Simulation summary

1. SiHI2 adsorbed on Si-terminated CoSi2(111) precovered with 2.7 Me-amd per nm², 1.49 nm² cell, Me-amd: N,N'-dimethylacetamidinate: RPBE//rev-vdW-DF2 (remark: the same calculation in rev-vdW-DF2 missed its lab check on clean surfaces; the layer rearranges into a higher form than its reference, and a lower one may exist; the layer has a lower arrangement that the search missed) E_form (ref. HI(g), SiH₄(g), H₂(g)) -0.63 eV
2. the reaction N2O* → NO* + N* on Mo(110) precovered with 2.3 (EtCp) per nm², 1.75 nm² cell: optB88-vdW//rev-vdW-DF2 (remark: not checked against measurements; an adsorbed state may be short-lived; it may split as it lands) reaction energy at infinite separation of the adsorbed species -1.66 eV
3. Ti–N hydrolysis step in wet etching of surface-oxidized titanium nitride by pure water (TiF₃-NHTi(OH)₃ cluster), hydrolyzed in pure water, 3 more waters included explicitly: LC-ωPBE-D3(BJ)/SMD//B3LYP-D4 (remark: this method missed its lab check; the metal has fewer neighbors than in many solids, so may react far more easily than its film; the metal may hold too few waters; ωB97M-V's barriers on metals are below measured ones; forms with a further bridge, which can be much lower, were left out) activation free energy at 25 °C (largest rise from the reactants or any earlier minimum) 32.9 kJ/mol, per-bond log10 TST rate (rate in s⁻¹) in water alone at T = 25 °C 7.0
4. CHOH adsorbed on Ru(0001) precovered with 2.5 acac per nm², 1.59 nm² cell, acac: acetylacetonate: RPBE//rev-vdW-DF2 (remark: the same calculation in rev-vdW-DF2 missed its lab check on clean surfaces) E_form (ref. CH₄(g), H₂O(g), H₂(g)) 2.13 eV
5. silanol-terminated SiO₂ (α-cristobalite, (101) face) with 4.9 single ≡Si–OH sites per nm², C atom (in a molecule with no bond to the surface; bonded to 3 H and N; one of 3 alike) of intact adsorbed AlH3(NMe3), at a coverage of 0.61/nm²: r2SCAN+rVV10 d(C–H) 1.09 Å, d(C–N) 1.48 Å, Δz above the uppermost heavy atom of the adsorbate-free surface 2.5 Å
6. magnesium oxide (MgO), K at the Mg position (KMg), net charge -1 e: r2SCAN + T-matrix (remark: not checked against measurements; the defect's scattering is probably a little low; a charged defect's resonance can depend on the cell's size) minimum resonant phonon-scattering frequency, sharp or broad, from the phase shifts δ(ω) 7.0 THz
7. gaseous ZrCl3Br, name: bromotrichlorozirconium: binary-encounter-Bethe (BEB) theory on G0W0 levels//ωB97X-D3(BJ) (remark: not checked against measurements) peak total electron-impact ionisation cross-section 18.1 Å², electron kinetic energy at the ionisation cross-section peak (E_peak) 68 eV
8. HfSiO4 (I41/amd), La on Hf's site next to interstitial H, charge 0, atom: O with 1 H at 1.00 Å, 1 Si at 1.70 Å, 1 Hf at 2.35 Å and 1 La at 2.58 Å, 1.0 Å from the defect: r2SCAN meta-GGA net Bader charge on O in the ground state -1.49 e, change in O Bader charge relative to the perfect crystal -0.01 e
9. H-terminated Si(100)-(2×1) (one H per dimer atom), etch step (*Si)2(*SiH)Si• + Br2(g) → (*Si)2(*SiH)SiBr + Br(g) (the dangling bond taking Br from Br2), supercell cross-section 1.18 nm²: r2SCAN+rVV10 dipole moment change Δμz per cell (z pointing out of the surface, after minus before the step, any volatile product removed) -0.12 e Å
10. rhodium silicide (RhSi) (Pnma), solute Ag atoms, rich limits from the elemental reference phases or the onset of spontaneous vacancy formation, neglecting secondary compound phases: optB86b-vdW on r2SCAN geometries (remark: the same calculation in r2SCAN missed its lab check; this route is in doubt) equilibrium activation energy for diffusion by the Rh vacancy mechanism, relative to its most stable site (Rh-rich limit) 5.81 eV, equilibrium activation energy for diffusion by the Rh vacancy mechanism, relative to its most stable site (Si-rich limit) 3.82 eV
11. gas-phase abstraction Co(EtCp)2 + OH → Co(cyclo[C(CH2CH2)CHCHCHCH])(EtCp) + H2O: r2SCAN-D4//ωB97X-D3(BJ) (remark: the same calculation in ωB97M-V missed its lab check on activation energies) activation enthalpy ΔH‡ at 298 K for the triplet pathway from isolated reactants -32.1 kJ/mol
12. CH₃C(CH)CH* → CH₃C(C)CH* + H* on Al/Cu-terminated θ-CuAl₂(101): harmonic transition-state theory on optB88-vdW//rev-vdW-DF2 (remark: the same calculation in rev-vdW-DF2 missed its lab check on barriers) log10 of the reverse rate coefficient in s⁻¹ per surface site at 300 °C, for unit coverages of the reacting species 3.6
13. bare Al(111), ordered monolayer of the sulfonic acid C18H38O3S (R-SO3H → RSO3* + ½ H2, R = octadecyl), 3.63 molecules per nm², 1 per cell: r2SCAN+rVV10 on rev-vdW-DF2 geometries (remark: this kind of calculation missed its lab check; such changes were mostly too negative; a thicker slab binds a little more weakly) work function shift relative to the uncoated surface -0.35 eV
14. dimolybdenum carbide (Mo₂C) (Pbcn), ζ-Fe₂N type, a < c < b, (010)[001] shear, other stresses relaxed: r2SCAN meta-GGA (remark: past the first instability in r2SCAN) volume strain εV under 21% applied shear strain 1.5 %, volume strain εV under 21.9% applied shear strain 1.6 %
15. amorphous oxide of Ga and Zn in the atomic ratio 1:5, O atom (bonded to 2 Ga and 2 Zn; 3.23 Å from the defect) at an O vacancy holding one H (charge -1; as H on metal; the missing O was bonded to 4 Zn; nearest metals Zn at 1.6 Å, Zn at 1.7 Å, Zn at 1.7 Å, Zn at 2.2 Å and Zn at 3.5 Å): r2SCAN meta-GGA (remark: not checked against measurements; a learned potential made the glass; metals trap two of the electrons, and in HSE06 such forms are almost never as stable as charge +1; without the cell's charged background, about 0.2 eV higher per unit of positive charge; with the core hole its sign may differ) O 1s binding energy shift without final-state effects, relative to the O average in the defect-free film 0.46 eV, change in the atom's initial-state O 1s binding energy on introducing the defect -0.26 eV
16. intergranular diffusion of Sb along the Σ5 (310)[001] symmetrical tilt boundary in fcc Rh: r2SCAN meta-GGA (remark: this method missed its lab check; may depend on the cell's width) Arrhenius activation energy for diffusion along [001], including any point-defect formation term 1.58 eV, activation energy in the easiest direction minus the bulk value -1.77 eV, lowest grain-boundary diffusion activation energy relative to bulk, including the segregation energy -2.44 eV
17. germanium-doped c-BN (F-43m) (Ge on 1.56% of N sites, 1.3×10²¹ Ge atoms per cm³), periodic impurity array (q = 0), undoped r2SCAN latt. params., site sym. 3m, w/o SOC: HSE06 on r2SCAN geometries (remark: not checked against measurements; another form is close in energy, and other methods may prefer it) shift upon doping of the lowest component of the split minority-spin CBM -0.035 eV, spectral weight of the lowest minority-spin CBM-derived level 32 %, doping-induced energy shift of the second-lowest CBM sublevel, minority spin 0.041 eV, spectral weight of the second-lowest minority-spin level derived from the conduction-band edge 66 %
18. gas-phase dissociation Zr(OMe)4(SMe2) → Zr(OMe)4 + Me2S: PBE0-D3(BJ)//ωB97X-D3(BJ) (remark: not checked against measurements) bond cleavage energy at 0 K 0.38 eV
19. β-phase ZrF₄(100) with a single added ZrF₄ unit, reaction Zr* + F* + Hdmae(g) → Zr(dmae)* + HF(g) (dmae = 2-dimethylaminoethoxide) at the added Zr atom (originally bonded to 6 F), 1.54 nm^2 surface supercell: ωB97M-V//r2SCAN+rVV10 (remark: not checked against measurements) energy of reaction for ligand uptake -1.16 eV
20. OH-terminated m-HfO₂(-111) (terminal OH: 2.3 nm⁻², bridging OH: 2.3 nm⁻²), O atom (bonded to C) of intact adsorbed RuCpEt(CO)2, at a coverage of 0.76/nm²: HSE06 ΔSCF on r2SCAN+rVV10 geometries (remark: not checked against measurements) core-level O 1s binding-energy shift (relative to O bonded to C in gaseous RuCpEt(CO)2) 0.05 eV
21. O vacancy occupied by a single H atom in amorphous In-Ga-Mg-O (In:Ga:Mg = 1:1:1): HISS (remark: a learned potential made the glass; not checked against measurements; leaves out levels buried in the valence band; some of its traps are shallow in r2SCAN, and may ionise in a larger cell) σ of the occupied KS defect level over sites, charge -1 0.34 eV
22. amorphous In-Zn oxide (In:Zn = 1:2), O atom (bonded to 2 In and 2 Zn; 2.86 Å from the defect) at an O vacancy holding two H (charge 0; as two H on metals; the missing O was bonded to 2 In and 2 Zn; nearest metals In at 2.1 Å, Zn at 2.2 Å, Zn at 2.4 Å, In at 2.8 Å and Zn at 3.0 Å): LAK on r2SCAN geometries (remark: such values missed their lab check; a learned potential made the glass; includes a lasting rearrangement of the glass; the sign means little, as η is near 1) nuclear quadrupole coupling constant C_Q of ¹⁷O 1.87 MHz
23. second intermediate in the aqueous cleavage of the Hf-O bond of Hf(OH)3-OY(OH)2(H2O) (a cluster model of doped or mixed HfO2) by HF2⁻, 3 further explicit waters, etchant at 1 mol/L, a path on which the metal first binds the new group; at this point: with the bond whole and a new group other than water on the metal: ωB97M-V/SMD//B3LYP-D4 Wiberg bond index of the Hf–O bond to the leaving group 0.54, IAO charge on the leaving O -0.83 e
24. Ge–O bond cleavage in Ge(OH)-OGeOH (a cluster model of GeO) by F⁻ in aqueous solution, 3 added explicit waters, c(etchant) = 1 mol/L, along the associative path: ωB97M-V/C-PCM//B3LYP-D4 (remark: this method missed its lab check) Gibbs energy of the fourth transition state relative to the separated reactants (Ge-F forms and Ge-O breaks, 25 °C) 36.1 kJ/mol, ΔG(separated reactants → product complex) at 25 °C -26.7 kJ/mol
25. a-In–Ga–Zn–O with cation ratio In:Ga:Zn = 4:1:1, Ga atom (bonded to 4 O; 3.96 Å from the defect) at an O vacancy holding one H (charge -1; as H on metal; the missing O was bonded to 4 In; nearest metals In at 1.8 Å, In at 2.1 Å, In at 2.5 Å, In at 2.5 Å and Ga at 3.4 Å): LAK on r2SCAN geometries (remark: such values missed their lab check; a learned potential made the glass; it may ionize in a larger cell; metals trap two of the electrons, and in HSE06 such forms are almost never as stable as charge +1) C_Q(⁷¹Ga) 8.1 MHz
26. regular Si atom (as a self-trapping site) near the interface of amorphous SiO2 on amorphous InGaZnO4 (model 2), 6.1 Å from interface 2 in a-SiO₂, coordinated by 4 O: HSE06 hybrid DFT (remark: one site in one model; shallow levels aren't counted) charge state stable throughout the band gap of amorphous InGaZnO₄ 0.00 e
27. molybdenum disilicide (MoSi₂) (I4/mmm), Ca diffusion by exchange with a vacancy, substituting for Si, as a complex with a vacant Si site: r2SCAN meta-GGA (remark: not checked against measurements; may not be converged with the cell's size) solute–vacancy binding enthalpy at 0 K (positive when the pair is bound) 1.08 eV
28. aluminum nitride (AlN), vacancy–Si defect pair (VAl–SiAl), charge +1, spin 3/2, about C1 symmetry, nucleus: Al with 4 N at 1.87 to 1.89 Å, 4.64 Å from the atom with the most spin: DD-PBE0 on HSE06 geometries (remark: the ground state is unsure) ²⁷Al quadrupolar coupling constant 3.63 MHz, atomic spin population (Voronoi partitioning) 0.000 electrons
29. C-type yttrium oxide, vacancy–Zr defect pair (VO–ZrY), charge 0, spin 1/2, on the Y site with 6 O at a mean 2.28 Å, about C1 symmetry, nucleus: Zr with 5 O at 2.08 to 2.32 Å, part of the defect and with the most spin: r2SCAN on HSE06 geometries (remark: the isotropic part is numerically unsure by about 3 MHz; the isotropic part lacks core polarization; in a test radical the isotropic part was over 25% off the all-electron value) ⁹¹Zr Fermi contact term A_iso -15.9 MHz
30. ordered Hf₀.₅Zr₀.₅O₂ (Pc), Y–F defect pair (YHf–FO), polar orthorhombic phase, Hf and Zr in alternate (001) planes, charge +1, spin 1/2, on the O site with 2 Hf and 1 Zr at a mean 2.11 Å, about C1 symmetry, nucleus: Hf with 7 O at 2.00 to 2.25 Å, 3.13 Å from the atom with the most spin: PBEsol on HSE06 geometries (remark: a lower, rearranged state exists; the isotropic part lacks core polarization) A_iso(¹⁷⁷Hf) -5.80 MHz, axial part (A∥ − A_iso)/2 of the ¹⁷⁷Hf hyperfine tensor 0.31 MHz
31. α-Al₂O₃(0001) hydroxylated to 15.3 bridging OH/nm², reaction O-H* + Sn(OMe)4 → O-Sn(OMe)3* + MeOH (first ligand exchange), slab area 1.37 nm² per cell: RPBE//r2SCAN+rVV10 (remark: r2SCAN+rVV10 missed its lab check on barriers) energy barrier relative to the adsorbed reactants 0.33 eV, energy of the transition state with respect to the infinitely separated reactants 0.30 eV, reverse activation barrier Ea,r with respect to the adsorbed products 0.21 eV
32. non-crystalline In₂O₃, In atom (neighbours O at 2.06, 2.10, 2.15, 2.17 and 2.18 Å; nearest metal In at 2.93 Å; 2.42 Å from the defect) at an O vacancy (charge +2; the missing O was bonded to 4 In; nearest metals In at 2.4 Å, In at 2.4 Å, In at 2.4 Å, In at 2.5 Å and In at 3.1 Å): LAK ΔSCF on r2SCAN geometries (remark: not checked against measurements; a learned potential made the glass; without the cell's charged background, about 0.2 eV higher per unit of positive charge) indium 3d core-level binding energy minus its mean value in the film without defects 0.03 eV